Formula, Space group, System, Theory, Result
AlBFe3, "Pm-3m, #221", -, GGA-PBE, DOS within ~0.2 eV of E_F 0.692 states/eV per atom; degree of spin polarisation around E_F -67.15 %; highest spin magnetic moment among all atomic sites 1.460 μB
As2InPSc2, "P-6m2, #187", -, GGA-PBE, DOS within ~0.2 eV of E_F 0.253 states/eV per atom
VAs2, P6222, on the lattice of VSi2, revTPSS, DOS within ~0.2 eV of E_F 0.591 states/eV per atom
fluorite-type CoSi2, -, -2% biaxial strain in the (001) plane, vdW-DF, DOS within ~0.2 eV of E_F 0.379 states/eV per atom; ⟨v_F⟩ 6.889 10⁵ m/s; total energy per atom referenced to zero strain 5.633 meV atom⁻¹; avg. in-plane stress (+ = tension) -3.360 GPa